Crystal  Space group  System  Method  Result
Sn3ZrS8  -  2D sheet, under an in-plane biaxial strain of +1.2%  DFT (LDA)  harmonic average of the effective mass of holes over crystal directions 0.369 m_0
NaBaBi  P-62m  +2.25% biaxial strain in the (0001) plane, other dimensions held  DFT-PBEsol  E(ε) − E(0) 5.787 meV per atom; mean in-plane stress (negative in compression) 1.171 GPa